rev-vdW-DF2 predicts that CH3CH2OH(ads) → CH3CH2O(ads) + H(ads) on Me-amd-precovered (3.1 nm⁻²) Ru(0001) (1.59 nm² cell, Me-amd: N,N'-dimethylacetamidinate) (remark: this method missed its lab check on clean surfaces' barriers; any barrier to entering the layer is left out) has an apparent activation energy relative to the gas-phase reactant of 0.27 eV.